Computed values

the gas-phase dissociative ionization e⁻ + SiH(OEt) → Si(OEt) + H⁺ + 2 e⁻ was studied in r²SCAN-D4//ωB97X-D3(BJ) (remark: not checked against measurements), where its thermodynamic energy threshold E_thr at 0 K equals 16.64 eV.

the dissociative attachment of a free electron to YFCl2 (gas phase, products YFCl⁻ and Cl) was studied in PBE0-D3(BJ)//ωB97X-D3(BJ) (remark: not checked against measurements), where its thermodynamic energy threshold E_thr at 0 K equals 4.00 eV.

the gas-phase ion-pair dissociation e⁻ + SF6 → SF5⁺ + F⁻ + e⁻ was studied in B2GP-PLYP-D3(BJ)//ωB97X-D3(BJ) (remark: not checked against measurements), where its thermodynamic energy threshold E_thr at 0 K equals 10.58 eV.

Within CCSD(T)//ωB97X-D3(BJ), the gas-phase dissociative ionization e⁻ + SiH2(nBu) → SiH(nBu)⁺ + H + 2 e⁻ (remark: not checked against measurements) is found to have a thermodynamic energy threshold E_thr at 0 K of 10.48 eV.

Within PBE0-D3(BJ)//ωB97X-D3(BJ), the gas-phase dissociative ionization e⁻ + GaF → Ga⁺ + F + 2 e⁻ (remark: not checked against measurements) is found to have a thermodynamic energy threshold E_thr at 0 K of 11.87 eV.

the gas-phase ion-pair formation e⁻ + MoO(OEt) → Mo(OEt)⁺ + O⁻ + e⁻ was studied in PBE0-D3(BJ)//ωB97X-D3(BJ) (remark: not checked against measurements), where its thermodynamic energy threshold E_thr at 0 K equals 12.19 eV.

the gas-phase dissociative electron attachment e⁻ + Ti(OtBu)3 → Ti(OtBu)2⁻ + OtBu was studied in ωB97M-V//ωB97X-D3(BJ) (remark: not checked against measurements), where its thermodynamic energy threshold E_thr at 0 K equals 4.03 eV.

the gas-phase dissociative ionization e⁻ + Hdmae → CH2NMe2⁺ + CH2OH + 2 e⁻ (parent molecule: 2-dimethylaminoethanol) was studied in PBE0-D3(BJ)//ωB97X-D3(BJ), where its thermodynamic energy threshold E_thr at 0 K equals 8.84 eV.

Within PBE0-D3(BJ)//ωB97X-D3(BJ), the gas-phase ion-pair formation e⁻ + MgCp(NCO) → MgCp⁺ + NCO⁻ + e⁻ (remark: not checked against measurements) is found to have a thermodynamic energy threshold E_thr at 0 K of 7.94 eV.

Within CCSD(T)//ωB97X-D3(BJ), the gas-phase dissociative electron attachment e⁻ + IrCl3(OH) → IrCl3 + OH⁻ (remark: not checked against measurements) is found to have a thermodynamic energy threshold E_thr at 0 K of 0.71 eV.

Within r²SCAN-D4//ωB97X-D3(BJ), dissociative ionization of gaseous WOI into WO + I⁺ + 2 e⁻ by electron impact (remark: not checked against measurements; includes a large, rough spin-orbit shift; a ground state's spin is unsure) is found to have a thermodynamic energy threshold E_thr at 0 K of 13.95 eV.

the gas-phase dissociative electron attachment e⁻ + RuF2(CO)2 → RuF(CO)2 + F⁻ was studied in ωB97M-V//ωB97X-D3(BJ) (remark: not checked against measurements; a ground state's spin is unsure), where its thermodynamic energy threshold E_thr at 0 K equals -0.02 eV.

dissociative ionization of gaseous C2H5Cl into CH2ClCH2 + H⁺ + 2 e⁻ by electron impact (parent molecule: chloroethane) was studied in B2GP-PLYP-D3(BJ)//ωB97X-D3(BJ) (remark: this method's mean absolute error is over its lab check's limit), where its thermodynamic energy threshold E_thr at 0 K equals 17.79 eV.

Within PBE0-D3(BJ)//ωB97X-D3(BJ), the gas-phase dissociative electron attachment e⁻ + SnMe2(OMe)2 → SnMe(OMe)2 + CH3⁻ (remark: not checked against measurements) is found to have a thermodynamic energy threshold E_thr at 0 K of 2.85 eV.

the gas-phase electron–MoO2(OH)2 collision process yielding the MoO(OH)2⁺ fragment ion, a neutral O atom and 2 free electrons was studied in ωB97M-V//ωB97X-D3(BJ) (remark: not checked against measurements), where its thermodynamic energy threshold E_thr at 0 K equals 14.29 eV.

the gas-phase dissociative ionization e⁻ + TaCl5(NCMe) → TaCl4(NCMe)⁺ + Cl + 2 e⁻ (NCMe: acetonitrile) was studied in r²SCAN-D4//ωB97X-D3(BJ) (remark: not checked against measurements), where its thermodynamic energy threshold E_thr at 0 K equals 10.03 eV.

the gas-phase ion-pair formation e⁻ + MgH(tBu) → Mg(tBu)⁺ + H⁻ + e⁻ was studied in ωB97M-V//ωB97X-D3(BJ) (remark: not checked against measurements), where its thermodynamic energy threshold E_thr at 0 K equals 8.35 eV.

the gas-phase dissociative electron attachment e⁻ + HfOBr2 → HfOBr + Br⁻ was studied in B2GP-PLYP-D3(BJ)//ωB97X-D3(BJ) (remark: not checked against measurements), where its thermodynamic energy threshold E_thr at 0 K equals 1.11 eV.

the gas-phase dissociative electron attachment e⁻ + GeBrI2 → GeBrI⁻ + I was studied in r²SCAN-D4//ωB97X-D3(BJ) (remark: not checked against measurements), where its thermodynamic energy threshold E_thr at 0 K equals -0.66 eV.

Within ωB97M-V//ωB97X-D3(BJ), the gas-phase dissociative electron attachment e⁻ + SiCl4(NHMe2) → SiCl4⁻ + HNMe2 (remark: not checked against measurements) is found to have a thermodynamic energy threshold E_thr at 0 K of -0.48 eV.

Within PBE0-D3(BJ)//ωB97X-D3(BJ), the gas-phase dissociative ionization e⁻ + AlMe2(iPr) → AlMe2⁺ + iPr + 2 e⁻ (remark: not checked against measurements) is found to have a thermodynamic energy threshold E_thr at 0 K of 9.06 eV.

electron ionization of gaseous Ru(CO)3 with neutral loss of Ru(CO)2 to leave CO⁺ and 2 free electrons was studied in B2GP-PLYP-D3(BJ)//ωB97X-D3(BJ) (remark: not checked against measurements), where its thermodynamic energy threshold E_thr at 0 K equals 15.76 eV.

Within B2GP-PLYP-D3(BJ)//ωB97X-D3(BJ), dissociative ionization of gaseous CoOF2 into CoOF + F⁺ + 2 e⁻ by electron impact (remark: not checked against measurements) is found to have a thermodynamic energy threshold E_thr at 0 K of 20.52 eV.

the reaction Rh(PH3)(g) + e⁻ → Rh(g) + PH3⁺(g) + 2e⁻ was studied in B2GP-PLYP-D3(BJ)//ωB97X-D3(BJ) (remark: not checked against measurements; a ground state's spin is unsure; an atom's spin-orbit lowering may be too small), where its thermodynamic energy threshold E_thr at 0 K equals 11.69 eV.

the gas-phase dissociative electron attachment e⁻ + HfBr(NMe2)2 → Hf(NMe2)2 + Br⁻ was studied in B2GP-PLYP-D3(BJ)//ωB97X-D3(BJ) (remark: not checked against measurements), where its thermodynamic energy threshold E_thr at 0 K equals 1.35 eV.

Within ωB97M-V//ωB97X-D3(BJ), the gas-phase dissociative ionization e⁻ + Ga(OiPr) → Ga + OiPr⁺ (rearranged) + 2 e⁻ (remark: not checked against measurements) is found to have a thermodynamic energy threshold E_thr at 0 K of 9.66 eV.

the gas-phase dissociative ionization e⁻ + BHFCl → BHCl⁺ + F + 2 e⁻ was studied in r²SCAN-D4//ωB97X-D3(BJ) (remark: not checked against measurements), where its thermodynamic energy threshold E_thr at 0 K equals 14.82 eV.

the gas-phase dissociative ionization e⁻ + MoO2(NMe2)2 → MoO2(NMe2)⁺ + NMe2 + 2 e⁻ was studied in ωB97M-V//ωB97X-D3(BJ) (remark: not checked against measurements), where its thermodynamic energy threshold E_thr at 0 K equals 11.34 eV.

the gas-phase ion-pair formation e⁻ + GeCl(OH)2 → Ge(OH)2⁺ + Cl⁻ + e⁻ was studied in r²SCAN-D4//ωB97X-D3(BJ) (remark: not checked against measurements), where its thermodynamic energy threshold E_thr at 0 K equals 8.02 eV.

the gas-phase ion-pair dissociation e⁻ + NbF5(OH2) → NbF4(OH2)⁺ + F⁻ + e⁻ was studied in ωB97M-V//ωB97X-D3(BJ) (remark: not checked against measurements), where its thermodynamic energy threshold E_thr at 0 K equals 9.35 eV.

Within ωB97M-V//ωB97X-D3(BJ), the gas-phase dissociative electron attachment e⁻ + SiH2(NHtBu)2 → SiH2(NHtBu) + NHtBu⁻ (remark: not checked against measurements) is found to have a thermodynamic energy threshold E_thr at 0 K of 3.63 eV.

the gas-phase dissociative electron attachment e⁻ + Cu(CNMe) → Cu + CNMe⁻ (as loosely held pieces) (CNMe: methyl isocyanide) was studied in CCSD(T)//ωB97X-D3(BJ) (remark: not checked against measurements), where its thermodynamic energy threshold E_thr at 0 K equals 1.00 eV.